According to HSE06 ΔSCF on r2SCAN+rVV10 geometries, a C atom (bonded to 3 H and C; C-C 1.48 Å) of intact adsorbed acetylacetone (enol) on aminated monoclinic HfO2(001), with 3.8 bridging NH2 and 3.8 bridging OH per nm² (coverage 0.95 per nm²) (remark: its lab check passed, but had no case like this; the surface is metastable, as it has a lower form; at best metastable, as a reacted form is lower) has an EB(C 1s) (adsorbate-free surface E_vac = 0, calibrated to one experimental line) of 291.09 eV. At the HSE06 ΔSCF on r2SCAN+rVV10 geometries level, a C atom (in C6H17HfN2S; bonded to 3 H and C; one of 2 alike) of the adsorbed product of the step O-Hf(NEtMe)3* + H2S → O-Hf(NEtMe)2(SH)* + HNEtMe (earlier: Hf(NEtMe)4 binds at O-H and loses NEtMe as HNEtMe) on α-cristobalite SiO2(101) with 4.9 Q³ silanols/nm² (coverage 0.61 × 10¹⁴ cm⁻²) (remark: its lab check passed, but had no case like this; the product may have lower forms) shows an EB(C 1s) (adsorbate-free surface E_vac = 0, calibrated to one experimental line) of 289.70 eV.